* AlB2 in P6/mmm, on the lattice of MgB2: MACE-MPA-0 (machine-learned potential) wavenumber of the lowest-lying optical phonon at the Brillouin zone centre (negative if imaginary) 144.5 cm⁻¹
* Ba4Mg3Al in P4/mmm: PET-OMAD-S (machine-learned potential) (remark: without LO-TO splitting) highest Γ-point phonon frequency 162 cm⁻¹
* 3R-Nb2CS2, -0.8% uniaxial strain parallel to [11-20]: rev-vdW-DF2 N(E) within ~0.2 eV of EF 0.309 states/eV per atom, energy relative to the unstrained structure 0.817 meV/atom, uniaxial normal stress (compression negative) -2.052 GPa
* ZnO in P63mc: HSE06 calculated density 5.662 g/cm^3, mean nearest-neighbour distance 1.978 angstrom, cell parameter a 3.235 angstrom, cell length c 26.34 angstrom, ⟨dNN⟩ (O site, 4-fold coordination) 1.979 angstrom; vs experimental value: ZnO (zincite, P63mc): density = 5.68 g/cm³ (from specific gravity)
* Rb2GeSe2O8 in R-3m: GGA-PBEsol V/N 15.3 Å³ per atom
* FeV2TeS5 in Cm: LDA net magnetization 0.20 μB per atom
* ordered ZrIn0.5Al0.25Ga0.25 in Cmmm, -2% isotropic strain within the (001) plane: r2SCAN-L (remark: doubtful: the average over energy may be far from the value at the Fermi level itself, and can even change the other way) N(E) within ~0.4 eV of EF 0.649 states/eV per atom
* MgCd2Zn3Te6 in Cm: GW (G₀W₀@r2SCAN) calculated direct band gap 2.080 eV
* Zr2Nb4TaMoGe4 in I4mm: GGA-PBEsol calculated density 9.015 g/cm^3, mean nearest-neighbour distance 2.678 angstrom, cell parameter a 5.305 angstrom, cell length c 14.68 angstrom, ⟨dNN⟩ (Nb site, 8-fold coordination) 2.697 angstrom
* Ca2Ni2O5 in P4/mmm, +1.2% isotropic strain within the (110) plane: r²SCAN lattice strain Δd/d0 of the (110) planes -0.663 %
* Ge2H4O2SSe in Pc, P = 3 GPa: r2SCAN+D3(BJ) hole effective mass mh* harmonically averaged over directions 1.043 m₀
* C13H10N4Te5 in C2, -1.5% isotropic strain within the (010) plane: r2SCAN+D3(BJ) hole effective mass mh* harmonically averaged over directions 1.280 m₀
* MgTiHgGa in Pmmm: rMS-RPBEl E_form -0.28 eV per atom
* Li2US3 in C2/m: GGA-PBEsol net magnetization 0.33 μB per atom
* Ca2MgSbBi in Cmc21: r²SCAN modulus of rigidity (Hill average) 22.40 GPa, polycrystalline Young's modulus (Hill) 55.13 GPa, Voigt-Reuss-Hill Poisson ratio ν_VRH 0.230, longitudinal sound speed in the polycrystalline material 3.686 km/s, transverse wave speed cT in a polycrystalline solid 2.182 km/s
* Ba4ZrTaRu2O12 in R-3m, (0001) in-plane biaxial strain of +1%, no out-of-plane cell relaxation: r2SCAN+D3(BJ) net magnetization 0.15 μB per atom
* Ta4Co7Ag in R-3m, -1% uniaxial strain parallel to [1-100]: PBEsol+DMFT largest screened d-shell local moment in the paramagnetic phase 0.335 μB, largest equal-time local magnetic moment of any d shell 1.508 μB, QP mass enhancement 1.416
* NbSnTeS2Se in Cm: r²SCAN N(E) within ~0.4 eV of EF 0.362 states/eV per atom
* SrAu4Bi4 in I4/m: PBEsol+D3(BJ) N(E) within ~0.2 eV of EF 0.318 states/eV per atom
* FrCs2Ag3Sb2 in R-3m: GGA-PBEsol E_form -0.31 eV per atom
* InBi2Se4 in Pbam: HSE06 calculated bandgap energy 0.00 eV
* CaMgCo2Si2 in P-3m1: r²SCAN N(E) within ~0.2 eV of EF 0.334 states/eV per atom, spin polarization around the Fermi energy 27.01 %, maximum site-projected spin moment 0.623 μB
* Ta2V4FeIr in Pm, +1% uniaxial strain parallel to [010]: r²SCAN N(E) within ~0.2 eV of EF 0.633 states/eV per atom, energy relative to the unstrained structure 1.841 meV/atom, uniaxial normal stress (compression negative) 3.893 GPa
* Cd5MgSSe5 in P3m1: GGA-PBEsol bulk elastic modulus 52 GPa